{"formula": "step with initial state cyclo[CCCHCHCHCH]* and final state CCHCHCHCHC* on Ru (10-15)", "xc": "RPBE//rev-vdW-DF2", "activation barrier from the adsorbed reactant [eV]": 0.67}
{"formula": "reaction Mo(Cp)* → Mo(cyclo[CCHCHCHCH])* + H* on Mo(321)", "xc": "r2SCAN+rVV10//rev-vdW-DF2", "remark": "the same calculation in rev-vdW-DF2 missed its lab check", "activation barrier from the adsorbed reactant [eV]": 0.54}